Relaxed structures from a DFT study of the reaction O-H* + SiH3(NiPr2) → O-SiH3* + HNiPr2 (first ligand exchange) on hydroxylated MgO(111), with 13.1 bridging OH per nm²

They can include metastable forms, forms that only their symmetry keeps from distorting, and reference structures, such as a clean host or a free molecule. Many lattices were held, and may come from another functional. Learned potentials proposed many of the starting structures, and made any amorphous part.

A slab (6 C, 41 H, 36 Mg, 1 N, 48 O and 1 Si atoms), relaxed in r2SCAN+rVV10 with the first 36 atoms held:
133
Lattice="10.2758 0 0 -5.1379 8.8991 0 0 0 27.5" pbc="T T F"
H 0.854 1.482 6
H 5.992 1.482 6
H 3.423 2.966 6
H 8.561 2.966 6
H 0.854 4.449 6
H 5.992 4.449 6
H -1.714 5.932 6
H 3.423 5.932 6
H 0.854 7.415 6
H 5.992 7.415 6
H -1.715 8.898 6
H 3.424 8.898 6
O 0.855 1.48 6.954
O 5.993 1.48 6.954
O 3.424 2.963 6.954
O 8.562 2.963 6.954
O 0.855 4.446 6.954
O 5.993 4.446 6.954
O -1.714 5.929 6.954
O 3.424 5.929 6.954
O 0.855 7.412 6.954
O 5.993 7.412 6.954
O -1.714 8.896 6.954
O 3.424 8.896 6.954
Mg 2.567 1.48 8.017
Mg 7.705 1.48 8.017
Mg -0.002 2.963 8.017
Mg 5.136 2.963 8.017
Mg 2.567 4.446 8.017
Mg 7.705 4.446 8.017
Mg -0.002 5.93 8.017
Mg 5.136 5.93 8.017
Mg -2.57 7.413 8.017
Mg 2.567 7.413 8.017
Mg -0.002 8.896 8.017
Mg 5.136 8.896 8.017
O 4.28 1.478 9.233
O 9.418 1.479 9.234
O 1.711 2.962 9.232
O 6.85 2.963 9.233
O -0.858 4.446 9.233
O 4.28 4.447 9.23
O 1.71 5.931 9.232
O 6.849 5.929 9.232
O -0.857 7.414 9.236
O 4.279 7.414 9.233
O -3.427 8.896 9.234
O 1.71 8.896 9.234
Mg 0.856 1.479 10.442
Mg 5.992 1.479 10.444
Mg 3.424 2.962 10.439
Mg 8.563 2.962 10.441
Mg 0.855 4.447 10.44
Mg 5.992 4.448 10.438
Mg -1.715 5.929 10.442
Mg 3.422 5.933 10.439
Mg 0.857 7.415 10.446
Mg 5.992 7.413 10.443
Mg -1.714 8.897 10.446
Mg 3.421 8.895 10.446
O 0.002 2.962 11.648
O 5.133 2.966 11.64
O 2.565 4.449 11.644
O -0.002 5.927 11.65
O 5.136 5.932 11.647
O 5.141 0 11.663
O 2.57 1.479 11.656
O 7.703 1.477 11.652
O 7.705 4.446 11.654
O -2.572 7.41 11.651
O 2.567 7.414 11.656
O 5.137 8.895 11.654
Mg 4.278 4.448 12.843
Mg 6.845 0.008 12.895
Mg 4.281 1.482 12.879
Mg 9.421 1.475 12.862
Mg 1.712 2.963 12.865
Mg 6.849 2.962 12.852
Mg -0.855 4.444 12.869
Mg 1.713 5.929 12.863
Mg 6.848 5.929 12.871
Mg -0.856 7.41 12.861
Mg 4.278 7.412 12.872
Mg -3.427 8.893 12.872
O 0.855 1.482 13.929
O 5.988 1.501 13.948
O 3.425 2.971 13.921
O 8.564 2.956 13.909
O 0.858 4.447 13.93
O 5.987 4.44 13.919
O -1.712 5.929 13.928
O 3.427 5.922 13.928
O 0.853 7.405 13.928
O 5.991 7.41 13.932
O -1.715 8.887 13.924
O 3.426 8.896 13.934
H 0.877 1.461 14.884
H 5.933 1.815 14.851
H -1.664 2.887 14.859
H 3.405 3.104 14.867
H 0.871 4.438 14.885
H 5.885 4.453 14.868
H -1.682 5.941 14.882
H 3.436 5.908 14.883
H 0.864 7.344 14.88
H 5.983 7.389 14.887
H -1.697 8.8 14.874
H 3.402 8.885 14.889
H 5.948 0.198 16.014
H 7.587 4.259 15.989
H 3.633 1.454 16.148
H 3.63 4.072 16.637
H 7.679 1.884 16.85
H -1.275 3.832 16.96
C 7.917 3.98 16.994
C 5.902 0.148 17.107
C 3.711 1.31 17.23
H 5.603 5.283 17.157
N 5.797 2.651 17.266
H 0.213 8.145 17.39
H 6.917 0.041 17.495
H 3.291 0.334 17.487
C 7.266 2.688 17.475
Si 4.83 4.073 17.508
C 5.17 1.364 17.674
H 3.091 2.063 17.724
H -2.55 4.815 17.674
H 5.185 1.286 18.775
C 7.666 2.428 18.928
H 4.331 4.227 18.909
H 8.754 2.449 19.029
H 7.317 1.46 19.293
H 7.25 3.205 19.579

A slab (6 C, 41 H, 36 Mg, 1 N, 48 O and 1 Si atoms), relaxed in r2SCAN+rVV10 with the first 36 atoms held:
133
Lattice="10.2758 0 0 -5.1379 8.8991 0 0 0 27.5" pbc="T T F"
H 0.854 1.482 6
H 5.992 1.482 6
H 3.423 2.966 6
H 8.561 2.966 6
H 0.854 4.449 6
H 5.992 4.449 6
H -1.714 5.932 6
H 3.423 5.932 6
H 0.854 7.415 6
H 5.992 7.415 6
H -1.715 8.898 6
H 3.424 8.898 6
O 0.855 1.48 6.954
O 5.993 1.48 6.954
O 3.424 2.963 6.954
O 8.562 2.963 6.954
O 0.855 4.446 6.954
O 5.993 4.446 6.954
O -1.714 5.929 6.954
O 3.424 5.929 6.954
O 0.855 7.412 6.954
O 5.993 7.412 6.954
O -1.714 8.896 6.954
O 3.424 8.896 6.954
Mg 2.567 1.48 8.017
Mg 7.705 1.48 8.017
Mg -0.002 2.963 8.017
Mg 5.136 2.963 8.017
Mg 2.567 4.446 8.017
Mg 7.705 4.446 8.017
Mg -0.002 5.93 8.017
Mg 5.136 5.93 8.017
Mg -2.57 7.413 8.017
Mg 2.567 7.413 8.017
Mg -0.002 8.896 8.017
Mg 5.136 8.896 8.017
O 4.279 1.48 9.234
O 9.418 1.48 9.233
O 1.711 2.962 9.234
O 6.85 2.963 9.232
O -0.858 4.446 9.234
O 4.28 4.446 9.232
O 1.71 5.93 9.232
O 6.85 5.93 9.233
O -0.858 7.413 9.233
O 4.28 7.413 9.231
O -3.426 8.897 9.235
O 1.71 8.896 9.233
Mg 0.855 1.481 10.446
Mg 5.993 1.48 10.443
Mg 3.423 2.962 10.443
Mg 8.562 2.963 10.444
Mg 0.854 4.444 10.444
Mg 5.995 4.445 10.439
Mg -1.713 5.93 10.443
Mg 3.422 5.931 10.438
Mg 0.853 7.413 10.441
Mg 5.992 7.414 10.44
Mg -1.714 8.897 10.445
Mg 3.424 8.896 10.441
O 5.141 2.963 11.648
O 2.564 4.446 11.648
O 5.135 5.93 11.644
O 2.565 7.413 11.647
O 2.57 1.485 11.663
O 7.707 1.479 11.651
O -0.002 2.962 11.656
O 7.706 4.446 11.653
O -0.004 5.93 11.654
O -2.571 7.414 11.652
O -0.004 8.895 11.653
O 5.136 8.894 11.651
Mg 4.28 4.446 12.845
Mg 4.282 1.482 12.876
Mg 9.417 1.477 12.867
Mg 1.714 2.964 12.885
Mg 6.85 2.961 12.874
Mg -0.86 4.445 12.87
Mg 1.709 5.929 12.863
Mg 6.847 5.926 12.86
Mg -0.859 7.413 12.873
Mg 4.28 7.409 12.864
Mg -3.427 8.893 12.87
Mg 1.712 8.893 12.862
O 0.851 1.473 13.928
O 5.998 1.472 13.923
O 3.43 2.967 13.938
O 8.564 2.96 13.932
O 5.985 4.442 13.924
O 0.853 4.45 13.928
O -1.72 5.927 13.93
O 3.424 5.918 13.912
O 0.858 7.41 13.93
O 5.992 7.406 13.927
O -1.714 8.894 13.933
O 3.424 8.889 13.926
H 3.402 0.027 14.887
H 0.827 1.44 14.882
H 5.996 1.452 14.877
H 8.551 2.953 14.887
H 3.611 3.166 14.856
H 0.82 4.45 14.882
H 5.973 4.54 14.874
H -1.751 5.949 14.884
H 3.373 5.97 14.863
H 0.846 7.434 14.885
H 5.988 7.389 14.882
H 3.415 8.889 14.881
H 1.955 2.866 16.017
H 4.289 1.862 16.403
H 5.77 2.803 16.588
H 3.592 6.599 16.667
H 5.785 5.546 16.763
H 0.516 3.048 17.033
C 1.608 2.965 17.048
C 5.028 2.205 17.131
H 1.877 5.072 17.138
Si 4.484 5.721 17.464
H 5.535 1.33 17.553
H 1.855 2.048 17.594
C 2.207 4.199 17.719
N 3.68 4.214 17.654
C 4.377 3.045 18.226
H 3.618 2.429 18.722
H 4.794 6.465 18.723
H 6.209 4.037 18.858
C 1.686 4.365 19.148
H 0.592 4.405 19.163
C 5.398 3.44 19.29
H 2.07 5.285 19.598
H 5.855 2.549 19.73
H 1.993 3.525 19.778
H 4.935 4.022 20.09

A slab (6 C, 41 H, 36 Mg, 1 N, 48 O and 1 Si atoms), relaxed in r2SCAN+rVV10 with the first 36 atoms held:
133
Lattice="10.2758 0 0 -5.1379 8.8991 0 0 0 27.5" pbc="T T F"
H 0.854 1.482 6
H 5.992 1.482 6
H 3.423 2.966 6
H 8.561 2.966 6
H 0.854 4.449 6
H 5.992 4.449 6
H -1.714 5.932 6
H 3.423 5.932 6
H 0.854 7.415 6
H 5.992 7.415 6
H -1.714 8.898 6
H 3.424 8.898 6
O 0.855 1.48 6.954
O 5.993 1.48 6.954
O 3.424 2.963 6.954
O 8.562 2.963 6.954
O 0.855 4.446 6.954
O 5.993 4.446 6.954
O -1.714 5.929 6.954
O 3.424 5.929 6.954
O 0.855 7.412 6.954
O 5.993 7.412 6.954
O -1.714 8.896 6.954
O 3.424 8.896 6.954
Mg 2.567 1.48 8.016
Mg 7.705 1.48 8.016
Mg -0.002 2.963 8.016
Mg 5.136 2.963 8.016
Mg 2.567 4.446 8.016
Mg 7.705 4.446 8.016
Mg -0.002 5.93 8.016
Mg 5.136 5.93 8.016
Mg -2.57 7.413 8.016
Mg 2.567 7.413 8.016
Mg -0.002 8.896 8.016
Mg 5.136 8.896 8.016
O 4.279 1.48 9.231
O 9.418 1.48 9.234
O 1.71 2.962 9.232
O 6.85 2.963 9.233
O -0.859 4.446 9.233
O 4.28 4.447 9.231
O 1.71 5.929 9.23
O 6.85 5.93 9.232
O -0.859 7.413 9.232
O 4.281 7.414 9.232
O -3.428 8.896 9.234
O 1.711 8.897 9.232
Mg 0.852 1.481 10.446
Mg 5.992 1.481 10.441
Mg 3.423 2.963 10.439
Mg 8.563 2.962 10.445
Mg 0.853 4.446 10.44
Mg 5.994 4.447 10.44
Mg -1.714 5.929 10.442
Mg 3.423 5.93 10.437
Mg 0.854 7.412 10.439
Mg 5.993 7.413 10.443
Mg -1.715 8.896 10.442
Mg 3.424 8.897 10.443
O 5.136 2.965 11.646
O 2.566 4.446 11.645
O -0.003 5.929 11.649
O 5.139 5.93 11.647
O 2.565 7.409 11.642
O -0.002 8.895 11.649
O 2.568 1.481 11.651
O 7.707 1.48 11.656
O -0.003 2.964 11.655
O 7.705 4.447 11.654
O -2.57 7.413 11.653
O 5.134 8.898 11.661
Mg 4.278 1.483 12.864
Mg 9.413 1.476 12.891
Mg 1.711 2.968 12.864
Mg 6.848 2.966 12.868
Mg -0.857 4.446 12.868
Mg 4.28 4.449 12.856
Mg 1.711 5.93 12.859
Mg 6.85 5.93 12.869
Mg -0.857 7.414 12.868
Mg 4.28 7.412 12.861
Mg -3.426 8.898 12.872
Mg 1.708 8.897 12.858
O 0.86 1.487 13.926
O 5.988 1.484 13.914
O 3.423 2.97 13.924
O 8.558 2.968 13.934
O 5.987 4.449 13.928
O 0.855 4.452 13.928
O -1.712 5.931 13.93
O 3.422 5.935 13.916
O 0.858 7.416 13.925
O 5.992 7.411 13.926
O -1.714 8.898 13.929
O 3.415 8.884 13.938
H 0.908 1.529 14.878
H 5.983 1.484 14.867
H -1.695 2.962 14.889
H 3.447 2.992 14.879
H 5.996 4.433 14.883
H 0.877 4.472 14.883
H -1.689 5.915 14.884
H 3.466 5.874 14.867
H 0.862 7.34 14.877
H -4.263 7.401 14.88
H 3.251 8.676 14.857
H -1.7 8.898 14.884
H 10.059 0.12 15.98
H 7.624 1.123 16.334
H 6.165 0.168 16.616
H 3.305 5.362 16.748
H 1.099 6.395 16.834
H 1.204 0.044 17.037
C 0.11 0.1 17.023
C 6.913 0.806 17.101
H 5.009 6.898 17.245
H -0.171 1.046 17.497
H 6.401 1.693 17.491
Si 2.404 6.244 17.531
N 3.191 7.763 17.691
C 4.663 7.801 17.766
C 7.612 0.041 18.22
H 8.365 0.703 18.662
H 2.106 5.524 18.806
H 0.686 7.934 18.952
H -4.007 7.711 19.229
C 5.175 7.733 19.206
C 1.492 8.574 19.331
H 6.161 0.574 19.74
H 4.802 6.839 19.713
H 4.853 8.608 19.779
H 1.994 8.042 20.143

A slab (26 H, 36 Mg, 48 O and 1 Si atoms), relaxed in r2SCAN+rVV10 with the first 36 atoms held:
111
Lattice="10.2758 0 0 -5.1379 8.8991 0 0 0 27.5" pbc="T T F"
H 0.854 1.482 6
H 5.992 1.482 6
H 3.423 2.966 6
H 8.561 2.966 6
H 0.854 4.449 6
H 5.992 4.449 6
H -1.714 5.932 6
H 3.423 5.932 6
H 0.854 7.415 6
H 5.992 7.415 6
H -1.715 8.898 6
H 3.424 8.898 6
O 0.855 1.48 6.954
O 5.993 1.48 6.954
O 3.424 2.963 6.954
O 8.562 2.963 6.954
O 0.855 4.446 6.954
O 5.993 4.446 6.954
O -1.714 5.929 6.954
O 3.424 5.929 6.954
O 0.855 7.412 6.954
O 5.993 7.412 6.954
O -1.714 8.896 6.954
O 3.424 8.896 6.954
Mg 2.567 1.48 8.017
Mg 7.705 1.48 8.017
Mg -0.002 2.963 8.017
Mg 5.136 2.963 8.017
Mg 2.567 4.446 8.017
Mg 7.705 4.446 8.017
Mg -0.002 5.93 8.017
Mg 5.136 5.93 8.017
Mg -2.57 7.413 8.017
Mg 2.567 7.413 8.017
Mg -0.002 8.896 8.017
Mg 5.136 8.896 8.017
O 4.28 1.48 9.231
O 9.418 1.48 9.232
O 1.712 2.965 9.234
O 6.849 2.963 9.232
O -0.859 4.446 9.232
O 4.279 4.446 9.233
O 1.712 5.93 9.233
O 6.847 5.93 9.233
O -0.858 7.413 9.232
O 4.279 7.412 9.233
O -3.427 8.896 9.232
O 1.712 8.895 9.233
Mg 8.561 0 10.441
Mg 0.855 1.48 10.443
Mg 5.993 1.48 10.443
Mg 3.423 2.96 10.441
Mg 8.562 2.963 10.444
Mg 0.852 4.445 10.441
Mg 5.995 4.445 10.441
Mg -1.715 5.929 10.443
Mg 3.424 5.929 10.437
Mg -4.28 7.414 10.441
Mg 0.852 7.414 10.441
Mg -1.714 8.896 10.444
O 5.137 2.963 11.645
O -0.002 5.929 11.645
O 5.136 8.896 11.645
O 2.568 1.481 11.65
O 7.705 1.479 11.651
O -0.001 2.964 11.651
O 7.704 4.447 11.651
O 2.569 4.452 11.658
O 5.13 5.928 11.657
O -2.571 7.412 11.65
O 2.571 7.408 11.657
O -0.001 8.895 11.65
Mg 4.282 4.44 12.85
Mg 1.705 5.93 12.849
Mg 4.284 7.417 12.848
Mg 6.847 0.001 12.876
Mg 4.279 1.48 12.871
Mg 9.416 1.478 12.87
Mg 1.709 2.959 12.877
Mg 6.848 2.965 12.87
Mg -0.856 4.445 12.871
Mg -3.422 5.929 12.876
Mg -0.856 7.413 12.871
Mg -3.427 8.894 12.87
O 0.85 1.475 13.927
O 5.991 1.485 13.927
O 3.424 2.972 13.919
O 8.562 2.962 13.927
O 0.866 4.454 13.925
O 5.982 4.452 13.925
O -1.708 5.928 13.928
O 0.863 7.408 13.919
O 5.985 7.408 13.918
O -1.714 8.896 13.926
O 3.424 8.882 13.925
O 3.425 5.93 14.008
H 8.612 0.01 14.878
H 0.866 1.489 14.882
H 5.993 1.457 14.882
H 3.47 2.984 14.873
H 8.561 2.963 14.882
H 5.98 4.392 14.879
H 0.819 4.487 14.879
H -1.738 5.94 14.882
H 0.851 7.361 14.873
H 5.946 7.442 14.872
H -1.717 8.896 14.881
Si 3.43 5.934 15.61
H 3.992 4.684 16.208
H 2.067 6.079 16.209
H 4.237 7.047 16.2

A slab (26 H, 36 Mg, 48 O and 1 Si atoms), relaxed in r2SCAN+rVV10 with the first 36 atoms held:
111
Lattice="10.2758 0 0 -5.1379 8.8991 0 0 0 27.5" pbc="T T F"
H 0.854 1.482 6
H 5.992 1.482 6
H 3.423 2.966 6
H 8.561 2.966 6
H 0.854 4.449 6
H 5.992 4.449 6
H -1.714 5.932 6
H 3.423 5.932 6
H 0.854 7.415 6
H 5.992 7.415 6
H -1.715 8.898 6
H 3.424 8.898 6
O 0.855 1.48 6.954
O 5.993 1.48 6.954
O 3.424 2.963 6.954
O 8.562 2.963 6.954
O 0.855 4.446 6.954
O 5.993 4.446 6.954
O -1.714 5.929 6.954
O 3.424 5.929 6.954
O 0.855 7.412 6.954
O 5.993 7.412 6.954
O -1.714 8.896 6.954
O 3.424 8.896 6.954
Mg 2.567 1.48 8.017
Mg 7.705 1.48 8.017
Mg -0.002 2.963 8.017
Mg 5.136 2.963 8.017
Mg 2.567 4.446 8.017
Mg 7.705 4.446 8.017
Mg -0.002 5.93 8.017
Mg 5.136 5.93 8.017
Mg -2.57 7.413 8.017
Mg 2.567 7.413 8.017
Mg -0.002 8.896 8.017
Mg 5.136 8.896 8.017
O 4.281 1.48 9.234
O 9.417 1.48 9.233
O 1.711 2.964 9.232
O 6.849 2.962 9.231
O -0.857 4.446 9.233
O 4.28 4.447 9.234
O 1.711 5.929 9.233
O 6.849 5.929 9.234
O -0.858 7.412 9.231
O 4.281 7.413 9.233
O -3.427 8.897 9.23
O 1.712 8.893 9.234
Mg 0.854 1.479 10.444
Mg 5.993 1.479 10.444
Mg 3.424 2.96 10.441
Mg 8.561 2.963 10.445
Mg 0.853 4.445 10.441
Mg 5.995 4.445 10.442
Mg -1.714 5.93 10.443
Mg 3.424 5.93 10.438
Mg -4.281 7.415 10.441
Mg 0.852 7.413 10.441
Mg -1.714 8.897 10.444
Mg 3.424 8.898 10.441
O 2.566 1.481 11.65
O 5.137 2.965 11.649
O -0.001 5.929 11.648
O -2.572 7.413 11.648
O -0.001 8.895 11.65
O 5.135 8.895 11.648
O 7.704 1.48 11.651
O -0.001 2.964 11.651
O 7.706 4.447 11.651
O 2.569 4.453 11.656
O 5.128 5.926 11.657
O 2.573 7.407 11.657
Mg 6.847 0 12.87
Mg 4.28 1.48 12.874
Mg 9.417 1.477 12.872
Mg 1.71 2.959 12.87
Mg 6.847 2.967 12.873
Mg -0.856 4.445 12.872
Mg 4.282 4.441 12.854
Mg -3.422 5.931 12.869
Mg 1.705 5.93 12.853
Mg -0.856 7.414 12.872
Mg 4.283 7.416 12.853
Mg -3.428 8.895 12.873
O 0.854 1.48 13.926
O 5.995 1.48 13.928
O 3.426 2.972 13.918
O 8.56 2.964 13.928
O 0.865 4.453 13.925
O 5.981 4.453 13.925
O -1.714 5.929 13.926
O 0.862 7.407 13.918
O 5.984 7.41 13.917
O -1.714 8.895 13.925
O 3.426 8.883 13.925
O 3.422 5.93 14.014
H 8.524 0.016 14.879
H 0.85 1.453 14.881
H 5.966 1.487 14.883
H 3.392 2.995 14.873
H 8.559 2.961 14.883
H 0.85 4.416 14.88
H 6.022 4.463 14.88
H -1.695 5.945 14.881
H 0.888 7.419 14.873
H 5.978 7.363 14.872
H -1.72 8.893 14.88
Si 3.428 5.936 15.616
H 2.92 4.661 16.215
H 4.788 6.134 16.207
H 2.58 7.019 16.209

A slab (26 H, 36 Mg, 48 O and 1 Si atoms), relaxed in r2SCAN+rVV10 with the first 36 atoms held:
111
Lattice="10.2758 0 0 -5.1379 8.8991 0 0 0 27.5" pbc="T T F"
H 0.854 1.482 6
H 5.992 1.482 6
H 3.423 2.966 6
H 8.561 2.966 6
H 0.854 4.449 6
H 5.992 4.449 6
H -1.714 5.932 6
H 3.423 5.932 6
H 0.854 7.415 6
H 5.992 7.415 6
H -1.714 8.898 6
H 3.424 8.898 6
O 0.855 1.48 6.954
O 5.993 1.48 6.954
O 3.424 2.963 6.954
O 8.562 2.963 6.954
O 0.855 4.446 6.954
O 5.993 4.446 6.954
O -1.714 5.929 6.954
O 3.424 5.929 6.954
O 0.855 7.412 6.954
O 5.993 7.412 6.954
O -1.714 8.896 6.954
O 3.424 8.896 6.954
Mg 2.567 1.48 8.016
Mg 7.705 1.48 8.016
Mg -0.002 2.963 8.016
Mg 5.136 2.963 8.016
Mg 2.567 4.446 8.016
Mg 7.705 4.446 8.016
Mg -0.002 5.93 8.016
Mg 5.136 5.93 8.016
Mg -2.57 7.413 8.016
Mg 2.567 7.413 8.016
Mg -0.002 8.896 8.016
Mg 5.136 8.896 8.016
O 4.28 1.48 9.231
O 9.418 1.48 9.231
O 1.711 2.964 9.233
O 6.849 2.963 9.232
O -0.859 4.446 9.231
O 4.279 4.447 9.233
O 1.711 5.93 9.232
O 6.847 5.93 9.233
O -0.858 7.413 9.231
O 4.279 7.412 9.233
O -3.427 8.896 9.232
O 1.711 8.895 9.233
Mg 8.561 -0.001 10.44
Mg 0.854 1.48 10.443
Mg 5.993 1.48 10.443
Mg 3.423 2.96 10.441
Mg 8.561 2.963 10.443
Mg 0.852 4.445 10.44
Mg 5.995 4.445 10.441
Mg -1.715 5.929 10.442
Mg 3.423 5.929 10.437
Mg -4.281 7.414 10.44
Mg 0.852 7.414 10.44
Mg -1.715 8.896 10.443
O 5.136 2.963 11.645
O -0.003 5.93 11.644
O 5.136 8.896 11.644
O 2.567 1.481 11.651
O 7.705 1.479 11.65
O -0.001 2.963 11.65
O 7.704 4.447 11.651
O 2.57 4.451 11.657
O 5.13 5.93 11.656
O -2.572 7.412 11.65
O 2.569 7.407 11.657
O -0.001 8.896 11.651
Mg 4.283 4.44 12.848
Mg 1.705 5.929 12.848
Mg 4.282 7.417 12.847
Mg 6.846 0.001 12.877
Mg 4.278 1.481 12.87
Mg 9.416 1.478 12.869
Mg 1.708 2.959 12.877
Mg 6.848 2.965 12.87
Mg -0.857 4.445 12.87
Mg -3.422 5.93 12.876
Mg -0.856 7.413 12.869
Mg -3.428 8.894 12.869
O 0.851 1.474 13.926
O 5.989 1.485 13.927
O 3.424 2.974 13.922
O 8.561 2.962 13.925
O 0.863 4.452 13.921
O 5.983 4.451 13.921
O -1.708 5.93 13.927
O 0.864 7.406 13.922
O 5.982 7.407 13.921
O -1.715 8.895 13.926
O 3.424 8.885 13.92
O 3.424 5.929 14.006
H 0.857 1.495 14.881
H 6.003 1.466 14.882
H 3.476 2.961 14.876
H 8.561 2.963 14.88
H 5.959 4.406 14.875
H 0.837 4.497 14.875
H -1.73 5.928 14.881
H 0.827 7.369 14.876
H 5.961 7.457 14.875
H -1.716 8.895 14.88
H 3.473 8.887 14.874
Si 3.428 5.932 15.607
H 4.139 4.758 16.202
H 2.057 5.905 16.204
H 4.092 7.135 16.199

A free molecule (6 C, 15 H and 1 N atoms), relaxed in r2SCAN+rVV10:
22
pbc="F F F"
H 1.21 -0.86 -0.316
C 1.447 1.238 -1.734
C 0.455 1.002 -0.604
C 0.891 1.737 0.664
N 0.291 -0.444 -0.442
C -0.585 -0.903 0.636
C -2.018 -0.455 0.385
C -0.493 -2.42 0.698
H 2.437 0.857 -1.458
H 1.126 0.723 -2.641
H 1.552 2.304 -1.951
H -0.517 1.402 -0.919
H 1.839 1.329 1.034
H 0.151 1.652 1.463
H 1.039 2.802 0.465
H -0.271 -0.508 1.62
H -2.351 -0.801 -0.599
H -2.119 0.633 0.417
H -2.683 -0.871 1.145
H 0.537 -2.744 0.877
H -1.112 -2.816 1.506
H -0.827 -2.858 -0.247
